DFT results

r²SCAN gives the strontium platinum aluminum arsenide Sr₂Pt₇AlAs₃ (I-4m2) an electric field gradient V_zz at Sr of -2.13 ×10²¹ V/m², a quadrupole asymmetry parameter for strontium of 0.17, a size of the Sr NMR quadrupolar coupling C_Q of 15.7 MHz, a highest pure quadrupole resonance frequency of strontium of 2.61 MHz, an electric field gradient V_zz at Al of -0.47 ×10²¹ V/m² and a quadrupole asymmetry parameter for aluminum of 0.00. r²SCAN predicts that CaPt2GaSn (P4/nmm) has an electric field gradient V_zz at Ca of 1.27 ×10²¹ V/m², a quadrupole asymmetry parameter for calcium of 0.00, a size of the Ca NMR quadrupolar coupling C_Q of 1.25 MHz, a highest pure quadrupole resonance frequency of calcium of 0.268 MHz, an electric field gradient V_zz at Ga of -1.93 ×10²¹ V/m² and a quadrupole asymmetry parameter for gallium of 0.00. r2SCAN+rVV10 predicts that Cs4Y3PaS8 (R-3m) has an electric field gradient V_zz at Y of 2.34 ×10²¹ V/m² and a quadrupole asymmetry parameter for yttrium of 0.54. r²SCAN gives the lanthanum platinum silver germanide La₃Pt₂Ag₂Ge₄ (Immm) an electric field gradient V_zz at Ag of -2.40 ×10²¹ V/m² and a quadrupole asymmetry parameter for silver of 0.75.